We ran DFT-HSE06 on the calcium–hydrogen complex (Ca_Ga–H_i) in wurtzite GaN (charge +1, spin 1/2, about C1 symmetry, nucleus: Ga with 4 N at 1.92 to 1.96 Å, 1.96 Å from the atom with the most spin) and found that its ⁶⁹Ga quadrupolar coupling constant CQ is 21.1 MHz, its asymmetry of the EFG tensor is 0.45, its net spin within the atom's Voronoi cell is -0.008 electrons, its integrated s spin density inside the atomic PAW sphere is -0.006 electrons, its PAW-sphere p spin population of the atom is -0.011 electrons and its d contribution to the site's PAW-sphere spin magnetisation is 0.009 electrons.

We ran PBEsol on HSE06 geometries on the calcium–zirconium complex (Ca_Ga–Zr_Ga) in monoclinic Ga2O3 (charge +1, spin 1/2, on the Ga site with 6 O at a mean 2.00 Å and the Ga site with 6 O at a mean 2.00 Å, about C1 symmetry, nucleus: Ga with 6 O at 1.93 to 2.07 Å, 2.07 Å from the atom with the most spin) and found that its ⁶⁹Ga quadrupolar coupling constant CQ is 10.2 MHz and its net spin within the atom's Voronoi cell is -0.004 electrons.